Computed values

Formula; Space group; Functional; Result
Ti2CSn MAX phase; -; DFT (r2SCAN); cell volume per atom 14.9 Å^3/atom
ordered AlAs0.25P0.75; P-43m; PET-OMat-S+D3(BJ) (machine-learned potential); "polycrystalline longitudinal elastic wave velocity v_l 7.251 km/s; polycrystalline shear wave velocity 4.051 km/s; Debye temperature Θ_D from the average sound velocity 487.8 K"